Computed values

compound	case	functional	remark	Gibbs free energy of activation ΔG‡ at 25 °C for the greatest climb from the reactants or any previously reached minimum [kJ mol⁻¹]
the aqueous cleavage of the Si-Si bond of Si(OH)3-SiH3 (a cluster model of silicon) by water	4 further explicit waters, in pure water, an alternative to the lowest path found, associative path	r2SCAN-D4/SMD//B3LYP-D4	this method missed its lab check	87.6